DFT results

formula	system	functional	remark	thermodynamic threshold (T = 0 K) [eV]
the gas-phase dissociative ionization e⁻ + MoCl3(NH2) → MoCl3 + NH2⁺ + 2 e⁻	-	CCSD(T)//ωB97X-D3(BJ)	not checked against measurements	14.20
gas-phase ion-pair formation e⁻ + SnMe3(OH) → SnMe2(OH)⁺ + CH3⁻ + e⁻	-	B2GP-PLYP-D3(BJ)//ωB97X-D3(BJ)	not checked against measurements	9.50
gas-phase ion-pair formation e⁻ + InMe2(NMe2) → InMe2⁺ + NMe2⁻ + e⁻	-	B2GP-PLYP-D3(BJ)//ωB97X-D3(BJ)	not checked against measurements	8.05
the gas-phase dissociative electron attachment e⁻ + AlF3(C2H4) → AlF3⁻ + C2H4	-	B2GP-PLYP-D3(BJ)//ωB97X-D3(BJ)	not checked against measurements	-0.25
gas-phase dissociative ionization e⁻ + Cu(acac)(CO) → Cu(CO)⁺ + acac + 2 e⁻	acac: acetylacetonato	ωB97M-V//ωB97X-D3(BJ)	not checked against measurements	10.92
gas-phase dissociative electron attachment e⁻ + SiCl2(PMe3) → SiCl2⁻ + PMe3	-	PBE0-D3(BJ)//ωB97X-D3(BJ)	not checked against measurements	-0.01
gas-phase dissociative electron attachment e⁻ + SiCl(NHMe) → Si(NHMe) + Cl⁻	-	r2SCAN-D4//ωB97X-D3(BJ)	not checked against measurements	0.90
the gas-phase dissociative electron attachment e⁻ + RhCl2(OH) → RhCl(OH) + Cl⁻	-	CCSD(T)//ωB97X-D3(BJ)	not checked against measurements; some of this molecule's thresholds have a large triples correction; a ground state's spin is unsure	-1.12